Simulation summary

DFT-r2SCAN gives Zr4C3N (space group Pm-3m) a volume-specific absorption cross-section σ_abs/V of a small sphere in H₂O (400–700 nm) of 14 μm²/μm³ and a volume-specific absorption cross-section σ_abs/V of a small sphere in H₂O (700–1350 nm) of 11 μm²/μm³.
DFT-r2SCAN gives Sn6V6Dy (space group P6/mmm) a volume-specific absorption cross-section σ_abs/V of a small sphere in H₂O (400–700 nm) of 14 μm²/μm³ and a volume-specific absorption cross-section σ_abs/V of a small sphere in H₂O (700–1350 nm) of 5.6 μm²/μm³.
DFT-r2SCAN gives UPuFeRu (space group F-43m) a volume-specific absorption cross-section σ_abs/V of a small sphere in H₂O (400–700 nm) of 8.0 μm²/μm³ and a volume-specific absorption cross-section σ_abs/V of a small sphere in H₂O (700–1350 nm) of 2.1 μm²/μm³.
DFT-r2SCAN gives AlAgLi (space group P3m1) a volume-specific absorption cross-section σ_abs/V of a small sphere in H₂O (400–700 nm) of 13 μm²/μm³ and a volume-specific absorption cross-section σ_abs/V of a small sphere in H₂O (700–1350 nm) of 6.9 μm²/μm³.
DFT-r2SCAN gives In2ZnPd8 (space group C2/m) a volume-specific absorption cross-section σ_abs/V of a small sphere in H₂O (400–700 nm) of 20 μm²/μm³ and a volume-specific absorption cross-section σ_abs/V of a small sphere in H₂O (700–1350 nm) of 5.1 μm²/μm³.
DFT-r2SCAN predicts that MoHf2 (space group I4/mmm) has a volume-specific absorption cross-section σ_abs/V of a small sphere in H₂O (400–700 nm) of 12 μm²/μm³ and a volume-specific absorption cross-section σ_abs/V of a small sphere in H₂O (700–1350 nm) of 6.2 μm²/μm³.
DFT-r2SCAN predicts that IrRhHf2 (space group Pmmn) has a volume-specific absorption cross-section σ_abs/V of a small sphere in H₂O (400–700 nm) of 17 μm²/μm³ and a volume-specific absorption cross-section σ_abs/V of a small sphere in H₂O (700–1350 nm) of 5.9 μm²/μm³.
DFT-r2SCAN gives Al5RuZr (space group P4/mmm) a volume-specific absorption cross-section σ_abs/V of a small sphere in H₂O (400–700 nm) of 16 μm²/μm³ and a volume-specific absorption cross-section σ_abs/V of a small sphere in H₂O (700–1350 nm) of 8.1 μm²/μm³.
DFT-r2SCAN predicts that Au5AgY6 (space group Cmmm) has a volume-specific absorption cross-section σ_abs/V of a small sphere in H₂O (400–700 nm) of 31 μm²/μm³ and a volume-specific absorption cross-section σ_abs/V of a small sphere in H₂O (700–1350 nm) of 6.5 μm²/μm³.
DFT-r2SCAN predicts that Zn4MoZr5 (space group P4/mmm) has a volume-specific absorption cross-section σ_abs/V of a small sphere in H₂O (400–700 nm) of 12 μm²/μm³ and a volume-specific absorption cross-section σ_abs/V of a small sphere in H₂O (700–1350 nm) of 5.2 μm²/μm³.
DFT-r2SCAN gives Ta2C (space group Pnnm) a volume-specific absorption cross-section σ_abs/V of a small sphere in H₂O (400–700 nm) of 13 μm²/μm³ and a volume-specific absorption cross-section σ_abs/V of a small sphere in H₂O (700–1350 nm) of 5.0 μm²/μm³.
DFT-r2SCAN predicts that ZrMnCu4 (space group F-43m) has a volume-specific absorption cross-section σ_abs/V of a small sphere in H₂O (400–700 nm) of 16 μm²/μm³ and a volume-specific absorption cross-section σ_abs/V of a small sphere in H₂O (700–1350 nm) of 5.2 μm²/μm³.
DFT-r2SCAN gives Zr5ScN6 (space group C2/m) a volume-specific absorption cross-section σ_abs/V of a small sphere in H₂O (400–700 nm) of 63 μm²/μm³ and a volume-specific absorption cross-section σ_abs/V of a small sphere in H₂O (700–1350 nm) of 0.89 μm²/μm³.
DFT-r2SCAN predicts that AlZnCuPt (space group F-43m) has a volume-specific absorption cross-section σ_abs/V of a small sphere in H₂O (400–700 nm) of 29 μm²/μm³ and a volume-specific absorption cross-section σ_abs/V of a small sphere in H₂O (700–1350 nm) of 1.1 μm²/μm³.
DFT-r2SCAN gives PrLiGe2 (space group Pnma) a volume-specific absorption cross-section σ_abs/V of a small sphere in H₂O (400–700 nm) of 11 μm²/μm³ and a volume-specific absorption cross-section σ_abs/V of a small sphere in H₂O (700–1350 nm) of 4.9 μm²/μm³.
DFT-r2SCAN predicts that CaAgAu2Zn2 (space group P-3m1) has a volume-specific absorption cross-section σ_abs/V of a small sphere in H₂O (400–700 nm) of 27 μm²/μm³ and a volume-specific absorption cross-section σ_abs/V of a small sphere in H₂O (700–1350 nm) of 4.4 μm²/μm³.
DFT-r2SCAN predicts that Zr3SnS (space group Pnma) has a volume-specific absorption cross-section σ_abs/V of a small sphere in H₂O (400–700 nm) of 15 μm²/μm³ and a volume-specific absorption cross-section σ_abs/V of a small sphere in H₂O (700–1350 nm) of 5.0 μm²/μm³.
DFT-r2SCAN gives Be22Mo (space group Fd-3m) a volume-specific absorption cross-section σ_abs/V of a small sphere in H₂O (400–700 nm) of 13 μm²/μm³ and a volume-specific absorption cross-section σ_abs/V of a small sphere in H₂O (700–1350 nm) of 4.3 μm²/μm³.
DFT-r2SCAN gives HgPdSm (space group P-62m) a volume-specific absorption cross-section σ_abs/V of a small sphere in H₂O (400–700 nm) of 19 μm²/μm³ and a volume-specific absorption cross-section σ_abs/V of a small sphere in H₂O (700–1350 nm) of 6.8 μm²/μm³.
DFT-r2SCAN gives Mg5Zn3 (space group I4/mmm) a volume-specific absorption cross-section σ_abs/V of a small sphere in H₂O (400–700 nm) of 5.4 μm²/μm³ and a volume-specific absorption cross-section σ_abs/V of a small sphere in H₂O (700–1350 nm) of 1.6 μm²/μm³.
DFT-r2SCAN gives SnRhNiLaP (space group P4/nmm) a volume-specific absorption cross-section σ_abs/V of a small sphere in H₂O (400–700 nm) of 20 μm²/μm³ and a volume-specific absorption cross-section σ_abs/V of a small sphere in H₂O (700–1350 nm) of 8.0 μm²/μm³.
DFT-r2SCAN gives AlMo (space group P4/nmm) a volume-specific absorption cross-section σ_abs/V of a small sphere in H₂O (400–700 nm) of 5.2 μm²/μm³ and a volume-specific absorption cross-section σ_abs/V of a small sphere in H₂O (700–1350 nm) of 4.0 μm²/μm³.
DFT-r2SCAN gives Sn3In2Mg4 (space group P-1) a volume-specific absorption cross-section σ_abs/V of a small sphere in H₂O (400–700 nm) of 6.2 μm²/μm³ and a volume-specific absorption cross-section σ_abs/V of a small sphere in H₂O (700–1350 nm) of 1.7 μm²/μm³.
DFT-r2SCAN predicts that Sc3Zn2 (space group P4/mmm) has a volume-specific absorption cross-section σ_abs/V of a small sphere in H₂O (400–700 nm) of 19 μm²/μm³ and a volume-specific absorption cross-section σ_abs/V of a small sphere in H₂O (700–1350 nm) of 7.4 μm²/μm³.
DFT-r2SCAN predicts that NiAsTe (space group P21/c) has a volume-specific absorption cross-section σ_abs/V of a small sphere in H₂O (400–700 nm) of 12 μm²/μm³ and a volume-specific absorption cross-section σ_abs/V of a small sphere in H₂O (700–1350 nm) of 5.2 μm²/μm³.
DFT-r2SCAN predicts that GaMg3Ba2 (space group R-3m) has a volume-specific absorption cross-section σ_abs/V of a small sphere in H₂O (400–700 nm) of 25 μm²/μm³ and a volume-specific absorption cross-section σ_abs/V of a small sphere in H₂O (700–1350 nm) of 6.0 μm²/μm³.
DFT-r2SCAN gives GaPtY2 (space group P21/m) a volume-specific absorption cross-section σ_abs/V of a small sphere in H₂O (400–700 nm) of 27 μm²/μm³ and a volume-specific absorption cross-section σ_abs/V of a small sphere in H₂O (700–1350 nm) of 5.9 μm²/μm³.
DFT-r2SCAN gives Ga3Pt3Y (space group R-3) a volume-specific absorption cross-section σ_abs/V of a small sphere in H₂O (400–700 nm) of 12 μm²/μm³ and a volume-specific absorption cross-section σ_abs/V of a small sphere in H₂O (700–1350 nm) of 4.0 μm²/μm³.
DFT-r2SCAN predicts that NiIrB (space group F-43m) has a volume-specific absorption cross-section σ_abs/V of a small sphere in H₂O (400–700 nm) of 19 μm²/μm³ and a volume-specific absorption cross-section σ_abs/V of a small sphere in H₂O (700–1350 nm) of 4.0 μm²/μm³.
r2SCAN+U+rVV10 gives In2CrCl4 (space group I4/mmm) a volume-specific absorption cross-section σ_abs/V of a small sphere in H₂O (400–700 nm) of 2.0 μm²/μm³ and a volume-specific absorption cross-section σ_abs/V of a small sphere in H₂O (700–1350 nm) of 5.2 μm²/μm³.
DFT-r2SCAN predicts that Au15Pd2Ba2 (space group R-3m) has a volume-specific absorption cross-section σ_abs/V of a small sphere in H₂O (400–700 nm) of 23 μm²/μm³ and a volume-specific absorption cross-section σ_abs/V of a small sphere in H₂O (700–1350 nm) of 5.9 μm²/μm³.
DFT-r2SCAN gives PdTi2P2 (space group P63/mmc) a volume-specific absorption cross-section σ_abs/V of a small sphere in H₂O (400–700 nm) of 16 μm²/μm³ and a volume-specific absorption cross-section σ_abs/V of a small sphere in H₂O (700–1350 nm) of 5.1 μm²/μm³.